Computed values

Fe2Rh8Zn2Sn3Pb (I4/mmm)
functional: BEEF-vdW
remark: doubtful: it includes the strain energy of another functional's geometry
formation energy referenced to the P4/mmm phases of FeRh₄ZnPb₂ and FeRh₄ZnSn₂: 3.112 meV per atom